| compound | symmetry | case | functional | remark | electron affinity χ [eV] |
|---|---|---|---|---|---|
| AgBSe2 | - | (110)-cut slab, about 8 Å thick (on the ordered crystal's own axes), with S for the outermost Se | DFT (r2SCAN) | - | 3.64 |
| Rb2TiCl4Br2 | I4/mmm | (100) surface, 7.1 Å film | DFT (PBEsol) | - | 4.77 |
| Mn2GeO4 | - | (010)-cut slab, about 14 Å thick, with Zn for the outermost Mn | DFT (r2SCAN) | - | 4.20 |
| ordered In0.25Al0.75P0.75Sb0.25 (11-20) | R3m | 10.1 Å film | DFT (LDA) | - | 4.65 |
| Cs2MgCl4 (100) | I4/mmm | 10.1 Å film | DFT (LDA) | - | 1.16 |
| BiSb2GaSe6 | - | nanosheet | DFT (r2SCAN) | doubtful | 5.00 |
| RbLaSe2 (11-20) | R-3m | 4.4 Å film | DFT (PBEsol) | - | 2.09 |
| NiSiSe (010) | Pca21 | 11.4 Å film | HISS | - | 5.09 |
| Sr2CdO3 | P-3m1 | (10-10) surface, 9.2 Å film | DFT (r2SCAN) | - | 2.24 |
| ordered Sc0.6Ga0.4N | - | (001)-cut slab, about 8 Å thick ({110} on the underlying cubic axes) | HISS+SOC | - | 2.03 |
| Ba2HfS2Se2 (100) | I4/mmm | 12.3 Å film | BEEF-vdW | - | 3.81 |
| ordered In0.6Al0.4P0.2Sb0.8 (010) | Cm | 6.6 Å film | DFT (r2SCAN) | - | 4.58 |
| InAlSe3 | - | neutral Se vacancy defect (next to 1 Al) in a sheet, 45-atom cell | DFT (PBEsol) | doubtful | 4.74 |
| Na2Tl3Br5 | - | (100)-cut slab, about 13 Å thick (on the ordered crystal's own axes), with In for the outermost Tl | DFT (LDA) | - | 3.62 |
| CdZn2S2Se (11-20) | R3m | 3.9 Å film | r²SCAN+D4 | - | 3.33 |
| Cs2SnBr4I2 (100) | I4/mmm | 15.9 Å film | AM05 | - | 5.00 |
| Ta3TeI7 | P63mc | nanosheet, 1 layer | MGGAC | doubtful | 4.74 |
| Ag2PbBr4 (110) | C2/m | 8.5 Å film | hybrid DFT (HSE06) | - | 3.08 |
| K2Pd3Te4 (001) | Fmmm | 13.5 Å film | DFT (PBEsol) | - | 3.10 |
| AgGaS2 (010) | Pna21 | 4.0 Å film | r²SCAN+D3(BJ)-ATM | - | 3.51 |
| Sr2CuGaO3S (100) | P4/nmm | 5.8 Å film | DFT (r2SCAN) | - | 3.00 |
| PdTl2Br2Cl4 | I4/mmm | (100) surface, 6.9 Å film | DFT (PBEsol) | - | 5.96 |
| TiCl2 | R3m | sheet, 4 layers | r²SCAN+rVV10 | doubtful | 3.50 |
| ordered In0.5Al0.5P0.25Sb0.75 (010) | Cm | 6.6 Å film | BEEF-vdW | - | 4.77 |